Calculated properties

| Compound | Case | Method | Remark | Mean reaction energy, ΔE_rxn, per molecule [eV] | Reaction energy of re-inserting the least stable molecule into the layer [eV] |
|---|---|---|---|---|---|
| bare Mo(110) | full inhibitor layer of 1,3-diisopropylimidazol-2-ylidene (bound by IiPr → C9H15N2* + ½ H2), 1.54 nm² cell, 2.0 molecules per nm² | RPBE//r²SCAN+rVV10 | r2SCAN+rVV10 missed its lab check on layers' densities and losses | 0.14 | 0.98 |
| bare Cu(111) surface | full inhibitor layer of 1-octanethiol (bound by OctSH → C8H17S* + ½ H2), 1.48 nm² cell, 6.1 molecules per nm² | optB88-vdW//r²SCAN+rVV10 | r2SCAN+rVV10 missed its lab check on layers' densities and losses | -1.85 | -2.53 |
| amorphous Si3N4 film surface with NH2 and NH site densities of 4.3 and 4.3 nm⁻², respectively | full inhibitor layer of ethanethiol (bound by EtSH + NH2* → C2H5S* + NH3), 1.16 nm² cell, 3.4 molecules per nm² | HSE06-D3(BJ)//r²SCAN+rVV10 | r2SCAN+rVV10 missed its lab check on layers' densities and losses; one patch of a glass that a learned potential made; the slab has a lower form; this layer may not form | -0.34 | -0.27 |
| bare Ru(0001) surface | full inhibitor layer of hexafluoroacetylacetone (enol) (bound by Hhfac → C5HO2F6* + ½ H2), 1.57 nm² cell, 2.5 molecules per nm² | optB88-vdW//r²SCAN+rVV10 | r2SCAN+rVV10 missed its lab check on layers' densities and losses | -1.83 | -1.60 |
| amorphous Al2O3 with 7.2 OH/nm² | full inhibitor layer of 1-hexyne (bound by BuCCH + H* → C6H11*), 1.11 nm² cell, 3.6 molecules per nm² | r²SCAN+rVV10 | this method missed its lab check on layers' densities and losses; one patch of a glass that a learned potential made; sensitive to the site; the slab has a lower form; this layer may not form | -1.94 | -1.77 |
| bare W(110) surface | full inhibitor layer of butanal (bound by butanal → C4H7O* + ½ H2), 1.48 nm² cell, 4.0 molecules per nm² | RPBE//r²SCAN+rVV10 | r2SCAN+rVV10 missed its lab check on layers' densities and losses | -0.39 | 0.09 |